Calculated properties

rhombohedral CaMgPH (R-3m, no. 166) by PBEsol => electron band mass 0.49 m_e
hexagonal SRO (SrRuO3) (P63mc, no. 186) by r2SCAN => ΔHf -1.94 eV per atom
rhombohedral CrFe5Pd (R3m, no. 160) by r2SCAN (remark: doubtful) => lowest ω_opt(Γ) (< 0 if imaginary) 16.27 cm-1
tetragonal Na2MnSnS4 (I-4, no. 82) by HSE06 => calculated band gap 2.77 eV; vs experimental value: NaSn0.5Mn0.5S2 (alloy, trigonal, R-3m): band gap = 0.7 eV
tetragonal CuFePb (P4/nmm, no. 129), on the lattice of CuFeSb by PBEsol => mean NN distance 2.534 Å, mean Pb-site bond distance (CN = 9) 2.751 Å
CsAlAsH (P3m1), +0.8% biaxial strain in the (0001) plane by PET-OMat-S+D3(BJ) (machine-learned potential) => mean atomic volume 24.7 Å^3/atom
cubic chromium trihydride (CrH3) (Pm-3m, no. 221) by HSE06 => net spin moment 0.70 Bohr magnetons per atom
CuTi4Al5 (P4/mmm) by r2SCAN => calculated band gap 0.00 eV
PdPtBi2O8 (P2/m), on the lattice of NiPtBi2O8 by r2SCAN (remark: doubtful: the average over energy may be far from the value at the Fermi level itself, and can even change the other way) => average DOS within approximately ±0.4 eV of the Fermi level 0.334 states/eV per atom
Fe4ZnGa (C2/m), spins parallel by PBEsol => average DOS within approximately ±0.4 eV of the Fermi level 0.514 states/eV per atom, spin polarization near the Fermi level 2.91 %, max. atomic spin moment ms 2.228 μ_B
trigonal InSb4Te7 (P-3m1, no. 164), +1.6% biaxial strain in the (0001) plane, other dimensions held by r²SCAN+D3(BJ) => average DOS within approximately ±0.4 eV of the Fermi level 0.244 states/eV per atom, energy relative to the unstrained structure 4.721 meV per atom, average in-plane normal stress (+ tensile, − compressive) 1.373 GPa
triclinic AlGaP2Te4Se4 (P1, no. 1), -0.5% uniaxial strain along [100] by HSE06 (remark: doubtful) => directionally averaged hole effective mass (harmonic mean) 0.486 m_e